We ran r²SCAN+U on Ni8HfNb15O48 in P1 and found that its calculated band gap is 0.5 eV.
When Ba4Sr4Ca4H5F19 in P3m1 is calculated with HSE06 hybrid DFT, the calculated band gap is 4.9 eV.